Computed values

* I8Na6V (Fm-3m): r²SCAN+U+rVV10 Vzz at the Na nucleus 0.142 ×10²¹ V/m², Na-site field-gradient asymmetry parameter 0.58, modulus of the sodium nuclear quadrupole coupling e²Qq/h 0.357 MHz, highest NQR transition frequency for Na 0.188 MHz, Vzz at the V nucleus 0.00 ×10²¹ V/m²
* AgCuBr4 (C2/c): r²SCAN+rVV10 hole effective mass along the a axis 0.52 m_e, m*h,b 1.1 m_e, effective mass of holes along c* 27 m_e
* C3Cr10Mo (Fm-3m): DFT (r2SCAN) Bader volume averaged over Mo sites 16.1 Å³, Bader volume averaged over Cr sites 10.9 Å³, Bader volume averaged over C sites 10.5 Å³
* Cs2AgCeI6 (Fm-3m): hybrid DFT (HSE06) theoretical minimum direct band gap 3.95 eV
* MoSCl (F-43m): DFT (r2SCAN) shear modulus G 39.9 GPa, E-modulus 99.4 GPa, ν 0.24, density ρ 4.67 g/cm3, bulk modulus of elasticity 64.9 GPa, AU 0.25
* Ca3Mg4Sr2 (P-3m1): DFT (r2SCAN) volume 35 Å3/atom
* Mg4Rh7Ge6 (Im-3m): DFT (r2SCAN) volume 15 Å3/atom
* Al3C3Nb2Zr4 (C2/c): DFT (r2SCAN) Zr-4d N(EF) per eV per Zr atom 0.51, Nb-4d N(EF) per eV per Nb atom 0.63, Al-3p N(EF) per eV per Al atom 0.14, C-2p N(EF) per eV per C atom 0.043
* NaPPdSe4 (I4/mcm): r²SCAN+rVV10 ΔE_hull 15 meV per atom, E_coh per atom 3.36 eV per atom, density ρ 4.35 g/cm3
* Ir3La2Si5 (Ibam): DFT (r2SCAN) mean atoms-in-molecules (AIM) charge on La 1.56 e, mean atoms-in-molecules (AIM) charge on Ir -1.68 e, mean atoms-in-molecules (AIM) charge on Si 0.38 e
* C28H36S2 (P-1): r²SCAN+rVV10 shifted to the HSE06 gap refractive index for 589 nm light polarised at an angle of 40° to the b-axis 1.61, refractive index at 589 nm at 16° to the c axis 1.93, refractive index at 589 nm for light polarized at 46° to a 2.13
* AlTi3Zn (Cmcm): DFT (r2SCAN) titanium 3d occupation number per atom 3.0, Ti 3d-band center vs. EF (occupied states) -1.33 eV, zinc 3d occupation number per atom 9.9, Zn 3d-band center vs. EF (occupied states) -7.27 eV, aluminum 3p occupation number per atom 2.9, Al 3p-band center vs. EF (occupied states) -2.75 eV